Computed values

DD-PBE0 on HSE06 geometries predicts that v_O–v_Ge in alpha-quartz GeO2 (charge +1, spin 1/2, about C1 symmetry, nucleus: Ge with 4 O at 1.74 to 1.77 Å, 1.77 Å from the atom with the most spin) has a quadrupole coupling eQVzz/h of ⁷³Ge of 8.74 MHz and a net spin on the atom (in its Voronoi cell) of -0.006 electrons.